DFT results

LDA predicts that the (010) surface of NaLiSb2Se4 in Cm (14.3 Å film) has an electron affinity χ of 4.64 eV.
PET-MAD-S 1.6 (machine-learned potential) predicts that In on the vanadium site in B2 VMn (1 of 16 replaced) has a ΔE_sub of 1.63 eV.